First-principles data

Compound & Space group & Case & Method & Remark & Result & experiment \\
\hline
fluorite-type PtAl2 & Fm-3m & +1% biaxial strain in the (001) plane & PET-OMAD-S (machine-learned potential) & - & minimum optical phonon frequency ω$_{min}$ at the Γ point (imaginary modes negative) 232.7 cm⁻¹ & - \\
MnOTe & Imm2 & - & MACE-MPA-0 (machine-learned potential) & doubtful & minimum optical phonon frequency ω$_{min}$ at the Γ point (imaginary modes negative) 39.96 cm⁻¹ & - \\
NiAs-type MgS & P63/mmc & - & AM05 & - & minimum optical phonon frequency ω$_{min}$ at the Γ point (imaginary modes negative) 171.8 cm⁻¹; orientationally averaged electronic relative permittivity ε$_{r}$,∞ 5.484; isotropically averaged refractive index n(λ → ∞) 2.342; birefringence (n$_{e}$ − n$_{o}$) 0.004 & MgS (Fm-3m): refractive index 2.271 (at 589 nm, 298 K); MgS (rock-salt, Fm-3m): electronic permittivity 5.11 \\
wurtzite GaAs & P6$_{3}$mc & [0001] axis strained uniaxially by +0.75% & r2SCAN & - & minimum optical phonon frequency ω$_{min}$ at the Γ point (imaginary modes negative) 61.23 cm⁻¹ & - \\
PtS$_{2}$ & P-3m1 & +1.6% biaxial strain in (0001), no Poisson relaxation & r2SCAN+D3(BJ)-ATM & doubtful: it relaxed to a cell whose proportions differ from the given one's by over 8% & minimum optical phonon frequency ω$_{min}$ at the Γ point (imaginary modes negative) 297.8 cm⁻¹ & - \\
Cd$_{3}$Hg$_{3}$Zn$_{2}$Se$_{8}$ & Cmm2 & - & PBEsol & - & minimum optical phonon frequency ω$_{min}$ at the Γ point (imaginary modes negative) 21.66 cm⁻¹ & - \\
Cu$_{2}$InGaO$_{4}$ & P-3m1 & - & PBEsol+U & - & minimum optical phonon frequency ω$_{min}$ at the Γ point (imaginary modes negative) 28.84 cm⁻¹ & - \\
LaSc$_{2}$RuO$_{6}$ & R3 & - & MACE-MPA-0+D3(BJ) (machine-learned potential) & - & minimum optical phonon frequency ω$_{min}$ at the Γ point (imaginary modes negative) 99.22 cm⁻¹ & - \\
Ni$_{2}$CuAg & Amm2 & - & PET-OMat-S (machine-learned potential) & - & minimum optical phonon frequency ω$_{min}$ at the Γ point (imaginary modes negative) 73.89 cm⁻¹ & - \\
CoCu$_{7}$In$_{4}$ & P-3m1 & - & PET-OMat-S (machine-learned potential) & - & minimum optical phonon frequency ω$_{min}$ at the Γ point (imaginary modes negative) 23.57 cm⁻¹ & - \\
VTaGe2 & R-3m & - & MACE-MPA-0 (machine-learned potential) & - & minimum optical phonon frequency ω$_{min}$ at the Γ point (imaginary modes negative) 115.1 cm⁻¹ & - \\
half-Heusler TiPtGe & F-43m & - & r2SCAN & - & minimum optical phonon frequency ω$_{min}$ at the Γ point (imaginary modes negative) 196.2 cm⁻¹ & - \\